Calculated properties

formula  space group  functional  remark  formation energy [eV per atom]
CaPdSi<sub>2</sub>Ge  #107  RPA@r2SCAN  -  -0.42
PtAu5  P2/m  BEEF-vdW  doubtful: it includes the strain energy of another functional's geometry  0.05